Crystal, Symmetry, Case, Theory, Result
orthorhombic Pt2Ni3, No. 71, -, BEEF-vdW, density of states within about 0.2 eV of the Fermi level 1.370 states/eV per atom; spin polarisation near the Fermi level -65.14 %; largest spin moment on one atom 0.694 μB
rhombohedral Cu3Se2, No. 155, pressure: 16 GPa, r2SCAN meta-GGA, density of states within about 0.2 eV of the Fermi level 0.746 states/eV per atom
rhombohedral Ti2CoPtSi2, No. 160, -, OFR2, density of states within about 0.2 eV of the Fermi level 0.609 states/eV per atom
orthorhombic Nb8Fe, No. 69, -, DFT-LDA, density of states within about 0.2 eV of the Fermi level 1.011 states/eV per atom